First-principles data

Zr8Sn2C3N3 (P-3m1)
functional: DFT-r2SCAN
interband ε2 (0.5 eV): 63
interband ε2 (0.75 eV): 44
interband ε2 (1 eV): 38
interband ε2 (1.25 eV): 32
interband ε2 (1.5 eV): 26
interband ε2 (2 eV): 22

Rh2 Sc2 Zr3 (C2/m)
functional: DFT-r2SCAN
interband ε2 (0.5 eV): 73
interband ε2 (0.75 eV): 53
interband ε2 (1 eV): 46
interband ε2 (1.25 eV): 34
interband ε2 (1.5 eV): 28
interband ε2 (2 eV): 21

SrPd4Si2 (P42/mnm)
functional: DFT-r2SCAN
interband ε2 (3 eV): 8.5
interband ε2 (5 eV): 5.3

U2N3 (Ia-3)
functional: DFT-r2SCAN
interband ε2 (0.5 eV): 16
interband ε2 (0.75 eV): 14
interband ε2 (1 eV): 9.7
interband ε2 (1.25 eV): 6.3
interband ε2 (1.5 eV): 4.2
interband ε2 (2 eV): 2.0